| formula | functional | remark | result |
|---|---|---|---|
| MgF₂(110) with a SiC(110) [F4̄3m] overlayer | r²SCAN+rVV10 | - | W_sep 1.15 J m⁻²; smallest cross-interface atomic separation 1.65 Å; dipole potential step across the interface 0.90 eV |
| ReO3 on GaN(10-10) | r²SCAN with HSE06 band edges | this method failed its lab check | barrier height ΦBn 0.43 eV; barrier height ΦBp 2.72 eV |
| CoSi₂/Si(111) metal-semiconductor junction, with segregated Te | r²SCAN | - | interfacial energy per unit area (γ_int) 1.00 J m⁻² |
| VNi2 on c-BN(001) | r²SCAN with HSE06 band edges | this method failed its lab check | barrier height ΦBn 3.27 eV; barrier height ΦBp 2.51 eV |
| largely disordered BaRu/ZrO₂ gate stack, with 2 interfacial O atoms per nm² | r²SCAN | a learned potential made the glass; this method failed its lab check | gate electrode EWF 3.488 eV |
| crystalline Ru₃W/HfO₂ gate stack | r²SCAN | a learned potential made the glass | Φm of the separated electrode 4.861 eV; unrelaxed work of separation 2.036 J m⁻² |
| Si₀.₈Zr₀.₂O₂/Ga₂AsSb interface | dielectric-dependent PBE0 | a learned potential made the glass; this method failed its lab check | calculated Eg of the dielectric 8.981 eV |
| interface of InAsP (P content 50%) with InAlAs (In content 50%) on InP(001) | HSE06 with spin–orbit coupling | - | CBM of In₀.₅Al₀.₅As relative to InAs₀.₅P₀.₅ 0.457 eV; VBM of InAs₀.₅P₀.₅ relative to In₀.₅Al₀.₅As 0.138 eV; calculated band gap of InAs₀.₅P₀.₅ 0.834 eV; calculated band gap of In₀.₅Al₀.₅As 1.429 eV |
| Nb₂O₅(100) with an YMg(111) overlayer | r²SCAN+rVV10 | - | smallest cross-interface atomic separation 2.01 Å; dipole potential step across the interface -2.12 eV |
| amorphous La0.9Si0.1O1.55 on GaAs | dielectric-dependent PBE0 | a learned potential made the glass; this method failed its lab check | calculated Eg of the dielectric 5.441 eV |
| TaTe₂(201̄) with a HfC(100) overlayer | r²SCAN+rVV10 | - | W_sep 0.74 J m⁻²; smallest cross-interface atomic separation 2.94 Å; ΔΦ (HfC relative to TaTe₂) -0.83 eV |
| Si₀.₉B₀.₁O₀.₇₈N₀.₇₈/4H-SiC interface | r²SCAN with hybrid band edges | a learned potential made the glass; this method failed a lab check: barrier for electrons | ΔEc (Si₀.₉B₀.₁O₀.₇₈N₀.₇₈ relative to 4H-SiC) 2.012 eV |